DFT results

* ordered Ge0.25Si0.75 (R3m, no. 160), -3% biaxial strain in the (0001) plane: r²SCAN+rVV10 volume 19.7 Å³/atom